First-principles data

When a sheet of IrAsI (+1.5% biaxial strain in its plane) is calculated with WC, the computed band gap is 0.00 eV.
We ran DFT (PBE) on triclinic NiAsP3 [P-1] and found that its volume is 16.8 Å³ per atom.
When rhombohedral ordered CdS0.4Se0.2Te0.4 [R3m] (-0.75% uniaxial strain along [0001]) is calculated with r2SCAN meta-GGA, the lowest optical phonon at the zone centre (negative if imaginary) is 20.85 cm⁻¹.
When orthorhombic NiCo2B [Pnma] (+2.25% biaxial strain in the (001) plane) is calculated with PET-OMat-S (machine-learned potential), the energy relative to the unstrained cell is 8.752 meV/atom and the mean in-plane stress, positive in tension is 6.533 GPa.
When HfTi3V2N6 [Pmm2] is calculated with DFT (PBEsol), the density of states within about 0.4 eV of the Fermi level is 0.556 states/eV per atom.
We ran DFT (PBE) on Sc3CoBC3 [Cm] (-1.5% uniaxial strain along [100]) and found that its lattice constant a is 12.80 Å, its lattice constant b is 3.422 Å, its lattice constant c is 4.438 Å, its density is 4.352 g/cm³, its mean distance to the nearest neighbour is 1.882 Å and its shortest distance from Co to its first shell of neighbours is 2.089 Å.
We ran PW91 on rhombohedral ordered Sc0.5Al0.5N [R-3m] and found that its computed band gap is 0.83 eV.
When orthorhombic Sr2YInTe5 [Cmc2_1] is calculated with optB88-vdW, the computed smallest direct gap is 0.807 eV.
We ran PBE+D3(BJ) on trigonal ordered WSe0.5Te1.5 [P3m1] and found that its lattice constant a is 3.443 Å, its lattice constant c is 13.50 Å, its density is 9.942 g/cm³, its mean distance to the nearest neighbour is 2.665 Å, its shortest distance from W to its first shell of neighbours is 2.560 Å and its longest distance from W to its first shell of neighbours is 2.724 Å.
When monoclinic ScTaMo2 [P2/m] (+2% biaxial strain in the (001) plane) is calculated with DFT (PBE), the volume is 17.8 Å³ per atom.
When In2GaSeS3 [P3m1] (at 1.5 GPa) is calculated with DFT-LDA, the density of states within about 0.2 eV of the Fermi level is 0.434 states/eV per atom.
We ran r2SCAN meta-GGA on tetragonal LaSnPb2 [P4/mmm] and found that its density of states within about 0.2 eV of the Fermi level is 0.607 states/eV per atom, its shear modulus (Hill average) is 23.32 GPa, its Young's modulus (Hill average) is 61.20 GPa, its elastic constant C11 is 76.84 GPa, its elastic constant C12 is 44.02 GPa and its elastic constant C13 is 43.57 GPa.